DFT results

Task: estimate the HISS result for a single N-for-O substitution in amorphous-phase InGaZnO₄ (parent site O, CN = 3: Ga (1.84 Å), Zn (1.96 Å), In (2.19 Å)) (remark: a learned potential made the glass; not checked against measurements, and a related check on crystals missed; a single hole may be bound too weakly; one site in one model; includes a lasting rearrangement of the glass).
Answer: (0/+) level's depth below the conduction band minimum 1.88 eV, (-/0) level's depth below the conduction band minimum 0.66 eV, (0/+) level relative to the valence band maximum 1.61 eV and (-/0) level relative to the valence band maximum 2.83 eV